{"formula": "a-Al2O3 with an OH site density of 7.2 sites/nm²", "case": "reaction O-H* + WCl5 → O-WCl4* + HCl, 1.11 nm² slab cell, gas phase at 10 Pa", "xc": "transition-state theory on optB88-vdW//r2SCAN+rVV10", "remark": "not checked against measurements; one patch of a glass that a learned potential made; the slab has a lower form; with estimated vibrations", "Arrhenius activation energy of desorption of the gaseous product (250 °C) [eV]": 0.33, "log10 of the rate constant of desorption of the gaseous product in s⁻¹ (250 °C)": 12.7}
{"formula": "a-SiO2 with an OH site density of 4.1 sites/nm²", "case": "reaction O-H* + Ru(EtCp)(NC4H4) → O-Ru(EtCp)* + pyrrole (Ru(EtCp)(NC4H4) = (ethylcyclopentadienyl)(pyrrolyl)ruthenium) at a full inhibitor layer of bis(dimethylamino)dimethylsilane (bound by SiMe2(NMe2)2 + H* → SiC4H12N* + C2H7N; 2.1 per nm²), less one molecule per cell,, 1.45 nm² slab cell, gas phase at 10 Pa", "xc": "transition-state theory on r2SCAN+rVV10", "remark": "not checked against measurements; one patch of a glass that a learned potential made; the reference layer relaxed to a lower form; the slab has a lower form; with estimated vibrations", "Arrhenius activation energy of desorption of the gaseous product (250 °C) [eV]": 1.04, "log10 of the prefactor of desorption of the gaseous product in s⁻¹ (250 °C)": 17.7, "log10 of the rate constant of desorption of the gaseous product in s⁻¹ (250 °C)": 7.6}
{"formula": "Cu(111) (clean surface)", "case": "reaction C2H3O2* + H2 → AcOH + H* at a full inhibitor layer of acetic acid (bound by AcOH → C2H3O2* + ½ H2; 6.7 per nm²), 1.48 nm² slab cell, gas phase at 10 Pa", "xc": "transition-state theory on optB88-vdW//r2SCAN+rVV10", "remark": "r2SCAN+rVV10 missed its lab check on layers' densities and losses; other bonds change too", "Arrhenius activation energy of desorption of the gaseous product (250 °C) [eV]": 0.64, "log10 of the rate constant of desorption of the gaseous product in s⁻¹ (250 °C)": 11.3}
{"formula": "amorphous Si3N4 with 4.3 NH2 and 4.3 NH per nm²", "case": "reaction N-H* + HfCl4 → N-HfCl3* + HCl, 1.16 nm² cell, gas at 10 Pa", "xc": "transition-state theory on ωB97M-V//r2SCAN+rVV10", "remark": "not checked against measurements; its edge-sharing tetrahedra may be unusually reactive; one patch of a glass that a learned potential made; the slab has a lower form", "Arrhenius activation energy of desorption of the gaseous product (250 °C) [eV]": 0.32, "log10 of the rate constant of desorption of the gaseous product in s⁻¹ (250 °C)": 12.7}
{"formula": "Cu2O(100) with 5.6 bridging OH per nm² (a model of copper's native oxide)", "case": "reaction C2H3O2* + H2O → AcOH + OH* at a full inhibitor layer of acetic acid (bound by AcOH + OH* → C2H3O2* + H2O; 5.6 per nm²), 1.43 nm² cell, gas at 10 Pa", "xc": "transition-state theory on HSE06-D3(BJ)//r2SCAN+rVV10", "remark": "r2SCAN+rVV10 missed its lab check on layers' densities and losses; the reference surface relaxed to a lower form", "Arrhenius activation energy of desorption of the gaseous product (250 °C) [eV]": 0.65, "log10 of the rate constant of desorption of the gaseous product in s⁻¹ (250 °C)": 11.5}
{"formula": "a-TiO2 with an OH site density of 4.1 sites/nm²", "case": "reaction O-H* + Mo(NtBu)2(NMe2)2 → O-Mo(NtBu)2(NMe2)* + HNMe2 (Mo(NtBu)2(NMe2)2 = bis(tert-butylimido)bis(dimethylamido)molybdenum), 1.46 nm² slab cell, gas phase at 10 Pa", "xc": "transition-state theory on HSE06-D3(BJ)//r2SCAN+rVV10", "remark": "not checked against measurements; one patch of a glass that a learned potential made; with estimated vibrations", "Arrhenius activation energy of desorption of the gaseous product (250 °C) [eV]": 1.60, "log10 of the rate constant of desorption of the gaseous product in s⁻¹ (250 °C)": 1.6}
{"formula": "a-HfO2 with an OH site density of 6.7 sites/nm²", "case": "reaction O-H* + SiMe3(OMe) → O-SiMe3* + MeOH (SiMe3(OMe) = methoxytrimethylsilane), 1.19 nm² slab cell, gas phase at 10 Pa", "xc": "transition-state theory on optB88-vdW//r2SCAN+rVV10", "remark": "not checked against measurements; one patch of a glass that a learned potential made", "Arrhenius activation energy of desorption of the gaseous product (250 °C) [eV]": 0.64, "log10 of the rate constant of desorption of the gaseous product in s⁻¹ (250 °C)": 12.1}
{"formula": "a-Ta2O5 with an OH site density of 4.7 sites/nm²", "case": "reaction OH* + BuSH → SBu* + H2O (BuSH = butanethiol), 1.27 nm² slab cell, gas phase at 10 Pa", "xc": "transition-state theory on rev-vdW-DF2//r2SCAN+rVV10", "remark": "not checked against measurements; one patch of a glass that a learned potential made; the slab has a lower form", "Arrhenius activation energy of desorption of the gaseous product (250 °C) [eV]": 0.54, "log10 of the rate constant of desorption of the gaseous product in s⁻¹ (250 °C)": 10.7}